DFT results

Crystal & Symmetry & Method & Unscreened Drude plasma energy [eV] & Lowest of the three principal unscreened plasma energies [eV] & Lowest plasmon frequency [eV] & Localized surface plasmon resonance quality factor −ε$_1$/ε$_2$ at 633 nm & Solar energy absorption of an opaque layer [%] & Daylight transmittance of a 10 nm film [%] \\
\hline
Fe$_3$Nb$_2$V & P6$_3$/mmc, No. 194 & DFT (r2SCAN) & 2.14 & 1.66 & 9.71 & 0.08 & 36 & 15 \\